Simulation summary

Calculations on the (110) surface of Hf2AgCu [P4mm] (7.0 Å film) with DFT (PBEsol) yield a calculated band gap of 0.00 eV.
Calculations on a sheet of ZrSe₂I₂ [C2/m] (layer count 1) with HSE03+SOC yield a calculated band gap of 1.80 eV.
With HISS, we obtain for Cr₃B₂ [P4/mbm] a calculated band gap of 0.00 eV. Measurements on Cr3B2 (phase not stated) find a band gap of 0 eV (metallic, no gap).
Calculations on MnCo4Ge6 [I-42m] with PBEsol+DMFT yield a calculated band gap of 0.00 eV.